{"compound": "In2ScAg3", "space_group": "P4/mmm", "method": "DFT-r2SCAN", "V/N [Å^3/atom]": 20}